DFT results

Y solute at the Σ5(310)[001] STGB in fcc Cu, one solute atom per 0.81 nm²
functional: r²SCAN
remark: not checked against measurements
free surface segregation energy E_seg (bulk Cu substitutional reference, most stable site on either fracture surface, exothermic negative): -2.00 eV